## TaW2Ru2 [I4/mmm]
PBEsol results
bulk resistivity × MFP, basal plane: 7.538 10⁻¹⁶ Ω m²
ρλ figure of merit for c-axis transport: 15.56 10⁻¹⁶ Ω m²
Poisson's ratio (Voigt–Reuss–Hill average): 0.386
longitudinal sound velocity v_l (polycrystalline): 4.687 km s⁻¹
polycrystalline transverse sound velocity: 2.022 km s⁻¹
Debye characteristic temperature from elastic data: 273.2 K

## Sc3SnZn2 [P4/mmm]
PBEsol results
bulk resistivity × MFP, basal plane: 18.14 10⁻¹⁶ Ω m²
ρλ figure of merit for c-axis transport: 36.52 10⁻¹⁶ Ω m²
Poisson's ratio (Voigt–Reuss–Hill average): 0.285
longitudinal sound velocity v_l (polycrystalline): 4.922 km s⁻¹
polycrystalline transverse sound velocity: 2.701 km s⁻¹
Debye characteristic temperature from elastic data: 334.7 K

## Ba2GaSiZn2 [P-6m2]
PBEsol results
bulk resistivity × MFP, basal plane: 17.28 10⁻¹⁶ Ω m²
ρλ figure of merit for c-axis transport: 258.1 10⁻¹⁶ Ω m²
Poisson's ratio (Voigt–Reuss–Hill average): 0.281
longitudinal sound velocity v_l (polycrystalline): 3.722 km s⁻¹
polycrystalline transverse sound velocity: 2.054 km s⁻¹
Debye characteristic temperature from elastic data: 228.2 K

## Cu3Sc2Zr [P4/mmm]
PBEsol results
bulk resistivity × MFP, basal plane: 9.239 10⁻¹⁶ Ω m²
ρλ figure of merit for c-axis transport: 11.12 10⁻¹⁶ Ω m²
Poisson's ratio (Voigt–Reuss–Hill average): 0.351
longitudinal sound velocity v_l (polycrystalline): 4.976 km s⁻¹
polycrystalline transverse sound velocity: 2.386 km s⁻¹
Debye characteristic temperature from elastic data: 313.1 K

## Cu2Ti [P6/mmm]
r2SCAN results
bulk resistivity × MFP, basal plane: 10.73 10⁻¹⁶ Ω m²
ρλ figure of merit for c-axis transport: 6.298 10⁻¹⁶ Ω m²

## RhPdZnAl [P4mm], on the lattice of RhPdZnGa
r2SCAN results
bulk resistivity × MFP, basal plane: 11.96 10⁻¹⁶ Ω m²
ρλ figure of merit for c-axis transport: 21.54 10⁻¹⁶ Ω m²

## Ag, under biaxial strain of +3% in the (111) plane
PBEsol results
bulk resistivity × MFP, basal plane: 8.690 10⁻¹⁶ Ω m²
ρλ figure of merit for c-axis transport: 8.292 10⁻¹⁶ Ω m²
average in-plane stress (σ_xx + σ_yy)/2 (tensile > 0): 4.962 GPa

## ScSe [P-6m2]
rev-vdW-DF2 results
bulk resistivity × MFP, basal plane: 9.408 10⁻¹⁶ Ω m²
ρλ figure of merit for c-axis transport: 13.41 10⁻¹⁶ Ω m²

## La2AgNiSb2 [P-6m2]
PBEsol results
bulk resistivity × MFP, basal plane: 17.58 10⁻¹⁶ Ω m²
ρλ figure of merit for c-axis transport: 28.78 10⁻¹⁶ Ω m²
Poisson's ratio (Voigt–Reuss–Hill average): 0.324
longitudinal sound velocity v_l (polycrystalline): 3.963 km s⁻¹
polycrystalline transverse sound velocity: 2.023 km s⁻¹
Debye characteristic temperature from elastic data: 232.2 K

## AuTi [P4/mmm]
SCAN results
remark: doubtful: it relaxed to a cell whose proportions differ from the given one's by over 8%
bulk resistivity × MFP, basal plane: 5.109 10⁻¹⁶ Ω m²
ρλ figure of merit for c-axis transport: 7.193 10⁻¹⁶ Ω m²

## WTaSi2 [P-6m2]
r2SCAN results
bulk resistivity × MFP, basal plane: 10.27 10⁻¹⁶ Ω m²
ρλ figure of merit for c-axis transport: 16.20 10⁻¹⁶ Ω m²

## Cu2MgSi2Y [P-3m1]
PBEsol results
bulk resistivity × MFP, basal plane: 15.32 10⁻¹⁶ Ω m²
ρλ figure of merit for c-axis transport: 11.69 10⁻¹⁶ Ω m²
Poisson's ratio (Voigt–Reuss–Hill average): 0.229
longitudinal sound velocity v_l (polycrystalline): 6.141 km s⁻¹
polycrystalline transverse sound velocity: 3.641 km s⁻¹
Debye characteristic temperature from elastic data: 475.9 K

## GaIrZr4 [I422]
PBEsol results
bulk resistivity × MFP, basal plane: 34.43 10⁻¹⁶ Ω m²
ρλ figure of merit for c-axis transport: 9.236 10⁻¹⁶ Ω m²
Poisson's ratio (Voigt–Reuss–Hill average): 0.367
longitudinal sound velocity v_l (polycrystalline): 4.596 km s⁻¹
polycrystalline transverse sound velocity: 2.106 km s⁻¹
Debye characteristic temperature from elastic data: 262.8 K

## L10 CdPt
PBEsol results
bulk resistivity × MFP, basal plane: 12.20 10⁻¹⁶ Ω m²
ρλ figure of merit for c-axis transport: 8.854 10⁻¹⁶ Ω m²

## AsSc2Se [P4/mmm]
r2SCAN results
bulk resistivity × MFP, basal plane: 15.64 10⁻¹⁶ Ω m²
ρλ figure of merit for c-axis transport: 15.65 10⁻¹⁶ Ω m²

## GeIr [P4/nmm]
PBEsol results
bulk resistivity × MFP, basal plane: 6.422 10⁻¹⁶ Ω m²
ρλ figure of merit for c-axis transport: 16.40 10⁻¹⁶ Ω m²

## TaMoCN [R3m], on the lattice of TaNbCN
PBEsol results
bulk resistivity × MFP, basal plane: 7.216 10⁻¹⁶ Ω m²
ρλ figure of merit for c-axis transport: 33.56 10⁻¹⁶ Ω m²

## CGeTi2 [R3m]
PBEsol results
bulk resistivity × MFP, basal plane: 9.999 10⁻¹⁶ Ω m²
ρλ figure of merit for c-axis transport: 19.33 10⁻¹⁶ Ω m²

## HfNiPt2 [P4/mmm]
PBEsol results
bulk resistivity × MFP, basal plane: 65.77 10⁻¹⁶ Ω m²
ρλ figure of merit for c-axis transport: 56.38 10⁻¹⁶ Ω m²

## NbRuSi [I4mm]
r2SCAN results
bulk resistivity × MFP, basal plane: 10.21 10⁻¹⁶ Ω m²
ρλ figure of merit for c-axis transport: 14.53 10⁻¹⁶ Ω m²

## GeNi2SiY2 [P-6m2]
PBEsol results
bulk resistivity × MFP, basal plane: 14.08 10⁻¹⁶ Ω m²
ρλ figure of merit for c-axis transport: 6.656 10⁻¹⁶ Ω m²
Poisson's ratio (Voigt–Reuss–Hill average): 0.311
longitudinal sound velocity v_l (polycrystalline): 5.091 km s⁻¹
polycrystalline transverse sound velocity: 2.669 km s⁻¹
Debye characteristic temperature from elastic data: 342.2 K

## LaPd2Al [R-3m]
r2SCAN results
bulk resistivity × MFP, basal plane: 10.45 10⁻¹⁶ Ω m²
ρλ figure of merit for c-axis transport: 18.65 10⁻¹⁶ Ω m²

## Lu2NS [R3m], in the unit cell of Sc2NS
PBEsol results
bulk resistivity × MFP, basal plane: 11.99 10⁻¹⁶ Ω m²
ρλ figure of merit for c-axis transport: 46.23 10⁻¹⁶ Ω m²

## Ag2CuSn [P4/mmm], in the unit cell of Pd2CuSn
PBEsol results
bulk resistivity × MFP, basal plane: 8.941 10⁻¹⁶ Ω m²
ρλ figure of merit for c-axis transport: 8.596 10⁻¹⁶ Ω m²

## CaLuS2 [P4/mmm]
r2SCAN results
bulk resistivity × MFP, basal plane: 16.20 10⁻¹⁶ Ω m²
ρλ figure of merit for c-axis transport: 18.08 10⁻¹⁶ Ω m²

## AgCaIn [I4/mmm]
PBEsol results
bulk resistivity × MFP, basal plane: 12.39 10⁻¹⁶ Ω m²
ρλ figure of merit for c-axis transport: 104.1 10⁻¹⁶ Ω m²
Poisson's ratio (Voigt–Reuss–Hill average): 0.299
longitudinal sound velocity v_l (polycrystalline): 3.619 km s⁻¹
polycrystalline transverse sound velocity: 1.939 km s⁻¹
Debye characteristic temperature from elastic data: 219.5 K

## BRu [P-6m2]
r2SCAN results
bulk resistivity × MFP, basal plane: 7.989 10⁻¹⁶ Ω m²
ρλ figure of merit for c-axis transport: 25.07 10⁻¹⁶ Ω m²

## Sr3Zn [P4/mmm]
r2SCAN results
bulk resistivity × MFP, basal plane: 24.16 10⁻¹⁶ Ω m²
ρλ figure of merit for c-axis transport: 20.55 10⁻¹⁶ Ω m²

## VAu [P4/mmm]
optB86b-vdW results
bulk resistivity × MFP, basal plane: 5.145 10⁻¹⁶ Ω m²
ρλ figure of merit for c-axis transport: 10.24 10⁻¹⁶ Ω m²

## Ca2CuNiGe2 [P-4m2]
PBEsol results
bulk resistivity × MFP, basal plane: 10.56 10⁻¹⁶ Ω m²
ρλ figure of merit for c-axis transport: 48.70 10⁻¹⁶ Ω m²
Poisson's ratio (Voigt–Reuss–Hill average): 0.260
longitudinal sound velocity v_l (polycrystalline): 4.775 km s⁻¹
polycrystalline transverse sound velocity: 2.718 km s⁻¹
Debye characteristic temperature from elastic data: 337.1 K

## RhIr2 [I4/mmm]
PBEsol results
bulk resistivity × MFP, basal plane: 3.894 10⁻¹⁶ Ω m²
ρλ figure of merit for c-axis transport: 4.689 10⁻¹⁶ Ω m²

## white tin (Sn)
PBEsol results
bulk resistivity × MFP, basal plane: 7.893 10⁻¹⁶ Ω m²
ρλ figure of merit for c-axis transport: 9.493 10⁻¹⁶ Ω m²